{"formula": "Ru4NiPdAl4", "sg": "Amm2", "xc": "r2SCAN meta-GGA", "average distance from Pd to its 14 nearest neighbors [angstrom]": 2.782}